Simulation summary

Dy-124 (Cu$_{4}$DyBa$_{2}$O$_{8}$)
functional: r²SCAN
net moment of the non-4f electrons: 0.00 μB per formula unit

tetragonal intermetallic DyMn$_{12}$ (I-4m2)
functional: r²SCAN
net moment of the non-4f electrons: 0.00 μB per formula unit